{"compound": "methylated amorphous SiO2 (a model of SiOCH), with 2.8 Si-CH3 and 1.4 OH per nm²", "system": "tricarbonyl(1,3-cyclohexadiene)ruthenium adsorbed on a full inhibitor layer of (dimethylamino)trimethylsilane (bound by SiMe3(NMe2) + H* → SiC3H9* + C2H7N; 0.7 per nm²), 1.45 nm² cell", "method": "transition-state theory on ωB97M-V//r2SCAN+rVV10", "remark": "not checked against measurements; one patch of a glass that a learned potential made; the slab may have a lower form; with estimated vibrations", "activation energy of non-dissociative desorption at 250 °C (Arrhenius) [eV]": 0.59, "log10 of the first-order rate constant for molecular desorption in s⁻¹ at 150 °C": 11.0, "log10 of the first-order rate constant for molecular desorption in s⁻¹ at 250 °C": 12.4}